Calculated properties

Q: What does harmonic transition-state theory on optB88-vdW//rev-vdW-DF2 give for the reaction Mo(N(CH3)2)4* → Mo(CH3NCH2)(N(CH3)2)3* + H* on Si-terminated tetragonal MoSi2(112) precovered with 6.1 Cl per nm² (1.65 nm² cell) (remark: the same calculation in rev-vdW-DF2 missed its lab check on clean surfaces' barriers; the surface itself rearranges; the layer rearranges into a higher form than its reference, and a lower one may exist; the search may have missed a lower arrangement of the layer; may include a further rebuilding of the surface; any barrier to entering the layer is left out; may be too fast, as any rise to the separated fragments isn't counted)?
A: The log10 of the reactive sticking coefficient at 300 °C, neglecting site blocking by the layer is -4.5.

Q: What does harmonic transition-state theory on RPBE//rev-vdW-DF2 give for SiH2I2(ad) → SiHI2(ad) + H(ad) on Ni/Si-terminated NiSi(111) precovered with 6.9 × 10¹⁴ Cl atoms/cm² (periodic surface cell of 1.16 square nanometres)?
A: The log10 of the reactive sticking coefficient at 300 °C, neglecting site blocking by the layer is -22.1.

Task: estimate the harmonic transition-state theory on RPBE//rev-vdW-DF2 result for Si2Cl6(ads) → SiCl2SiCl3(ads) + Cl(ads) on Si-terminated IrSi(011), axes b < a < c, at an Ir precoverage of 19.1 nm⁻² (periodic surface cell of 1.57 square nanometres) (remark: the surface itself rearranges; the saddle is mainly another motion than the bond's breaking; may be too fast, as any rise to the separated fragments isn't counted).
Answer: log10 of the reactive sticking probability at 300 °C -14.2

Task: estimate the harmonic transition-state theory on r2SCAN+rVV10//rev-vdW-DF2 result for the reaction Rh(cod)(Cp)* → Rh(cyclo[CCHCHCHCH])(cod)* + H* on Rh(211) precovered with 7.9 O per nm² (1.78 nm² cell, cod: 1,5-cyclooctadiene) (remark: the same calculation in rev-vdW-DF2 missed its lab check on clean surfaces' barriers; the surface itself rearranges; the layer rearranges into a higher form than its reference, and a lower one may exist; the slab's lower magnetic state isn't used; may be too fast, as any rise to the separated fragments isn't counted).
Answer: log10 of the reactive sticking coefficient at 300 °C, neglecting site blocking by the layer 0.0

Q: What does harmonic transition-state theory on optB88-vdW//rev-vdW-DF2 give for adsorbed (CH3)2NNH2 → adsorbed CH3N(CH2)NH2 + adsorbed H on Ru(0001) bearing 3.1 Me-amd ligands per nm² (1.59 nm² cell, Me-amd: N,N'-dimethylacetamidinate) (remark: the same calculation in rev-vdW-DF2 missed its lab check on clean surfaces' barriers; any barrier to entering the layer is left out; may be too fast, as any rise to the separated fragments isn't counted)?
A: The log10 of the reactive sticking coefficient at 300 °C, neglecting site blocking by the layer is -6.5.

Q: What does harmonic transition-state theory on optB88-vdW//rev-vdW-DF2 give for HCOOH(ads) → HCOO(ads) + H(ads) on Ir(111) at a CO precoverage of 3.9 nm⁻² (periodic surface cell of 1.03 square nanometres) (remark: the same calculation in rev-vdW-DF2 missed its lab check on clean surfaces' barriers; any barrier to entering the layer is left out)?
A: The log10 of the reactive sticking coefficient at 300 °C, neglecting site blocking by the layer is -1.0.

Task: estimate the harmonic transition-state theory on RPBE//rev-vdW-DF2 result for the reaction Ru(dmbd)(CO)3* → Ru(CH3C(CH2)C(CH2)CH2)(CO)3* + H* on Al-terminated RuAl(100) precovered with 1.9 CH3CH(CH2)CH3 per nm² (1.61 nm² cell, dmbd: 2,3-dimethylbutadiene) (remark: any barrier to entering the layer is left out; DFT didn't follow the whole path; may be too fast, as any rise to the separated fragments isn't counted).
Answer: log10 of the reactive sticking coefficient at 300 °C, neglecting site blocking by the layer -27.3

Task: estimate the harmonic transition-state theory on r2SCAN+rVV10//rev-vdW-DF2 result for the reaction SiH3N(CH3)2* → N(CH3)2* + SiH3* on Ni-terminated δ-Ni2Si(100) (axes b < a < c) precovered with 2.9 PF3 per nm² (periodic surface cell of 1.05 square nanometres) (remark: the same calculation in rev-vdW-DF2 missed its lab check on clean surfaces' barriers; may be too fast, as any rise to the separated fragments isn't counted).
Answer: log10 of the reactive sticking coefficient at 300 °C, neglecting site blocking by the layer 0.0

Task: estimate the harmonic transition-state theory on optB88-vdW//rev-vdW-DF2 result for the reaction AlH(CH3)2* → AlH(CH3)* + CH3* on Al/Sc-terminated Al3Sc(111) precovered with 8.6 Cl per nm² (1.16 nm² cell) (remark: the same calculation in rev-vdW-DF2 missed its lab check on clean surfaces' barriers; any barrier to entering the layer is left out).
Answer: log10 of the reactive sticking coefficient at 300 °C, neglecting site blocking by the layer -5.8

Task: estimate the harmonic transition-state theory on rev-vdW-DF2 result for the (CH3)3CN dissociation step Mo((CH3)3CN)2(N(CH3)2)2* → Mo((CH3)3CN)(N(CH3)2)2* + (CH3)3CN* on Mo(321), NH precoverage 9.0 nm⁻² (periodic surface cell of 1.67 square nanometres) (remark: this method missed its lab check on clean surfaces' barriers; the barrier may be far too high, as the path may not begin at the reactant's lowest pose; the layer rearranges into a higher form than its reference, and a lower one may exist; the search may have missed a lower arrangement of the layer; DFT didn't follow the whole path; may be too fast, as any rise to the separated fragments isn't counted).
Answer: log10 of the reactive sticking coefficient at 300 °C, neglecting site blocking by the layer -14.3

Task: estimate the harmonic transition-state theory on optB88-vdW//rev-vdW-DF2 result for the reaction SiH2I2* → SiHI2* + H* on Si-terminated TaSi2(10-12) precovered with 7.9 CH3 per nm² (periodic surface cell of 1.53 square nanometres) (remark: the same calculation in rev-vdW-DF2 missed its lab check on clean surfaces' barriers; the layer has a lower arrangement that the search missed; the surface itself rearranges; the saddle is mainly another motion than the bond's breaking).
Answer: log10 of the reactive sticking coefficient at 300 °C, neglecting site blocking by the layer -5.6

Q: What does harmonic transition-state theory on r2SCAN+rVV10//rev-vdW-DF2 give for the reaction Si3H8* → SiH3SiHSiH3* + H* on Si-terminated tetragonal WSi2(112) precovered with 9.6 CO per nm² (periodic surface cell of 1.24 square nanometres) (remark: the same calculation in rev-vdW-DF2 missed its lab check on clean surfaces' barriers; the layer has a lower arrangement that the search missed; the surface itself rearranges; counts from the reactant's rearranged layer; the top may be too high, as its layer is in a higher form than the reactant's; the search may have missed a lower arrangement of the layer; may include a further rebuilding of the surface; the layer is metastable)?
A: The log10 of the reactive sticking coefficient at 300 °C, neglecting site blocking by the layer is -23.5.

Task: estimate the harmonic transition-state theory on r2SCAN+rVV10//rev-vdW-DF2 result for the reaction SiH3N(CH3)2* → SiH2N(CH3)2* + H* on Si-terminated PtSi(011) (axes b < a < c) precovered with 3.8 CH3 per nm² (periodic surface cell of 1.58 square nanometres) (remark: the same calculation in rev-vdW-DF2 missed its lab check on clean surfaces' barriers; any barrier to entering the layer is left out; may be too fast, as any rise to the separated fragments isn't counted).
Answer: log10 of the reactive sticking coefficient at 300 °C, neglecting site blocking by the layer -0.1

Q: What does harmonic transition-state theory on RPBE//rev-vdW-DF2 give for NiCl2* → NiCl* + Cl* on Al/Ni-terminated NiAl(110) with 3.2 preadsorbed CH3CH(CH2)CH3 per nm² (periodic surface cell of 0.94 square nanometres) (remark: any barrier to entering the layer is left out)?
A: The log10 of the reactive sticking coefficient at 300 °C, neglecting site blocking by the layer is 0.0.

Q: What does harmonic transition-state theory on RPBE//rev-vdW-DF2 give for the reaction SiH2Cl2* → SiHCl2* + H* on Si-terminated CoSi2(111) precovered with 3.4 (EtCp) per nm² (1.49 nm² cell) (remark: the layer has a lower arrangement that the search missed; the barrier may be too high, as the path starts above the reactants' lowest state; DFT didn't follow the whole path)?
A: The log10 of the reactive sticking coefficient at 300 °C, neglecting site blocking by the layer is -14.2.

Task: estimate the harmonic transition-state theory on r2SCAN+rVV10//rev-vdW-DF2 result for the reaction CoCp2* → Co(cyclo[CCHCHCHCH])(Cp)* + H* on Co/Si-terminated CoSi(100) precovered with 5.1 CH3 per nm² (periodic surface cell of 1.56 square nanometres) (remark: the same calculation in rev-vdW-DF2 missed its lab check on clean surfaces' barriers; any barrier to entering the layer is left out; the slab's lower magnetic state isn't used; may be too fast, as any rise to the separated fragments isn't counted).
Answer: log10 of the reactive sticking coefficient at 300 °C, neglecting site blocking by the layer -0.7